First-principles data

Crystal, System, Functional, Remark, Scatter (1σ) of the core-level In 3d binding-energy shift (over 23 sites where that is In) [eV]
a-InGaZnO (In:Ga:Zn = 3:1:1), metal atom (of those within 4 Å) whose 1s level changes most at an O vacancy (charge +2), LAK ΔSCF on r2SCAN geometries, not checked against measurements; a learned potential made the glass; some sites aren't minima in HSE06; some sites include a lasting rearrangement of the glass, 0.29